Computed values

Q: What does r2SCAN on r2SCAN+rVV10 geometries give for a Zn atom (in C2H5Zn; bonded to C, and to P of the surface) of the adsorbed product of the step ZnEt2 → ZnEt* + Et* on clean (110) surface of InP (surface coverage 0.68 nm⁻²) (remark: the product may have lower forms)?
A: The ground-state QTAIM charge of Zn is 0.66 e, the Bader charge on core-ionised Zn, counting the hole's positive charge is 1.07 e and the gain in QTAIM electron population of the adsorbate due to the core hole (exaggerates the charge transfer) is 0.41.

Q: What does r2SCAN on r2SCAN+rVV10 geometries give for a surface Zn atom (bonded to 3 O, and to F of the adsorbate; 1.5 Å below the adsorbate-free surface's top heavy atom) beside intact adsorbed BF3 on ZnO(0001) (wurtzite, hydroxylated, 5.6 bridging OH/nm²) (surface coverage 0.92 nm⁻²) (remark: the slab has an unscreened polarization field; a bond of the surface opens)?
A: The ground-state QTAIM charge of Zn is 1.29 e and the Bader charge on core-ionised Zn, counting the hole's positive charge is 1.89 e.

Task: estimate the r2SCAN meta-GGA result for a vacancy–hydrogen defect pair (Va_Zn–H_i) in zinc selenide (charge -1, atom: Zn with 4 Se at 2.40 to 2.49 Å, 3.9 Å from the defect).
Answer: Zn Bader charge q (ground state) 0.79 e and shift in the QTAIM atomic charge of Zn from its value in the defect-free crystal -0.01 e

Task: estimate the r2SCAN meta-GGA result for titanium on the zinc site (Ti_Zn) in zinc-blende ZnS (charge +2, atom: Zn with 4 S at 2.30 to 2.46 Å, 3.9 Å from the defect).
Answer: Zn Bader charge q (ground state) 0.94 e and shift in the QTAIM atomic charge of Zn from its value in the defect-free crystal 0.00 e

Q: What does r2SCAN meta-GGA give for vacancy-mediated zinc diffusion in molybdenum monocarbide (P-6m2, no. 187) (substituting for Mo, as a complex with a vacant Mo site)?
A: The Bader charge on Zn in the most stable configuration is 0.52 e, the local magnetic moment on Zn in the most stable configuration is 0 μ_B, the relaxation volume in the lowest-energy state is -4.0 Å³, the d_min(Zn-C) in the lowest-energy configuration is 2.21 Å and the d_min(Zn-Mo) in the lowest-energy configuration is 2.78 Å.

Task: estimate the r2SCAN meta-GGA result for S on O's site next to Zn on Ga's site in β-Ga2O3 (C2/m) (charge +1, on the O site with 3 Ga at 1.84 to 1.94 Å and the Ga site with 6 O at 1.94 to 2.07 Å, atom: Zn with 5 O at 1.96 to 2.14 Å and 1 S at 2.65 Å, part of the defect).
Answer: Zn Bader charge q (ground state) 1.36 e